According to SevenNet-l3i5 (machine-learned potential), SnSc<sub>3</sub>C<sub>2</sub> [No. 194] has a shear modulus (Hill average) of 57.99 GPa, a Young's modulus (Hill average) of 144.3 GPa, an elastic constant C11 of 180.1 GPa, an elastic constant C12 of 62.29 GPa, an elastic constant C13 of 56.08 GPa and an elastic constant C33 of 144.0 GPa.
At the MACE-MPA-0 (machine-learned potential) level, Mn<sub>3</sub>PtCo<sub>4</sub> [No. 160] shows a shear modulus (Hill average) of 71.91 GPa, a Young's modulus (Hill average) of 169.6 GPa, an elastic constant C11 of 214.8 GPa, an elastic constant C12 of 24.62 GPa, an elastic constant C13 of 21.92 GPa and an elastic constant C33 of 226.0 GPa.
At the PET-MAD-S 1.6 (machine-learned potential) level, InCu<sub>6</sub>La<sub>2</sub> [No. 164] shows a shear modulus (Hill average) of 17.36 GPa, a Young's modulus (Hill average) of 48.35 GPa, an elastic constant C11 of 87.84 GPa, an elastic constant C12 of 63.34 GPa, an elastic constant C13 of 70.43 GPa and an elastic constant C33 of 96.37 GPa.
According to PET-OMat-S (machine-learned potential), SnCdPbTe<sub>3</sub> [No. 156] has a shear modulus (Hill average) of 13.34 GPa, a Young's modulus (Hill average) of 35.65 GPa, an elastic constant C11 of 53.09 GPa, an elastic constant C12 of 28.35 GPa, an elastic constant C13 of 27.77 GPa and an elastic constant C33 of 51.54 GPa.